Computed values

| Crystal | Space group | Case | experiment | Method | Remark | Result |
|---|---|---|---|---|---|---|
| Cu3Ni2Y2 | C2/m | (100) surface, 13.2 Å thick layer | - | HISS | doubtful: it includes the strain energy of another functional's geometry | γ_surf 1.09 J m-2 |
| CsCl-type PdMn | - | - | PdMn (P4/mmm): ordered moment = 4.4 μB (for Mn, neutron diffraction) | optPBE-vdW | - | DOS near EF (about ±0.4 eV) 0.673 states/eV per atom; largest single-site spin moment (m_max) 3.751 μ_B |
| Co3MoSi5 | I-4m2 | Ni_Co center (next to 8 Si), 1 in every 12 substituted | - | HSE06 | - | DOS near EF (about ±0.4 eV) 0.176 states/eV per atom |
| Mn2VGeN | I4/mcm | - | - | LAK | doubtful | DOS near EF (about ±0.4 eV) 0.483 states/eV per atom; spin polarisation near the Fermi level -41.71 %; largest single-site spin moment (m_max) 3.569 μ_B |
| IrYCa | F-43m | - | - | PBEsol | without LO-TO splitting | highest-frequency Γ mode without LO–TO splitting 218 cm-1 |
| In2CuAgSe2Te2 | C2 | neutral Se_i center, supercell of 32 atoms | - | TPSSh | - | theoretical largest eigenvalue gap in the neighborhood of the Fermi level 0.771 eV; theoretical energy gap between occupied and unoccupied states 0.771 eV |
| Cu3Ni7 | C2/m | - | - | PBEsol | - | enthalpy of formation 0.04 eV per atom |
| LaPdTl | P31m | neutral La-on-Pd antisite (9-fold site), 27-atom cell, from the pure elements | - | r2SCAN+SOC | doubtful: it includes the strain energy of another functional's geometry | ΔEf 3.00 eV |